With optB86b-vdW, we obtain for a bilayer of GaSe-type Ga2SSe (Se-Ga-Ga-S from the bottom) on H-MoTe2 in AbA CaaC stacking (registry given bottom first, anions in caps, strained to a shared lattice constant a) (remark: not checked against measurements; sensitive to the choice of valence shells) an energy relative to AbA BccB stacking of 8.49 meV per unit cell and an interlayer spacing between the facing atomic planes of 3.387 Å. With r2SCAN+rVV10, we obtain for a parallel bilayer of GaSe-type AlS on H-MoTe2 midway between AbA BccB and AbA CaaC stacking (registry given bottom first, anions in caps, strained to a shared lattice constant a) (remark: not checked against measurements) an energy relative to AbA BccB stacking of 16.34 meV per unit cell, an interlayer spacing between the facing atomic planes of 3.570 Å and an electrostatic potential step (vacuum above minus below) of 69.5 mV.